Simulation summary

According to DFT-HSE06, the (001) surface of Sr2Pb (Pnma) (10.1 Å film) (remark: doubtful: it includes the strain energy of another functional's geometry) has a surface energy per unit area of 0.5 J m⁻². According to SevenNet-l3i5+D3(BJ) (machine-learned potential), the (100) surface of Ca4ZnO5 (I4) (11.0 Å film) has a surface energy per unit area of 1.2 J m⁻². According to DFT-HSE06, a (010)-oriented surface of orthorhombic Al4CuAg2 (Imm2) (9.6 Å film) (remark: doubtful: it includes the strain energy of another functional's geometry) has a surface energy per unit area of 1.0 J m⁻². According to DFT-HSE06, a (010)-oriented surface of monoclinic KRbN4 (C2/m) (6.7 Å film) (remark: doubtful: it includes the strain energy of another functional's geometry) has a surface energy per unit area of 0.2 J m⁻².